Computed values

r2SCAN0 run on ilmenite NiTiO3 (R-3), on the r2SCAN+U structure finished: computed least direct gap = 5.58 eV